First-principles data

orthorhombic Li2ZnN2H2 (#60) | r2SCAN meta-GGA | first-neighbor distance r(N–H) 1.02 Å | first-neighbor distance r(Li–N) 1.99 Å | first-neighbor distance r(Zn–N) 2.04 Å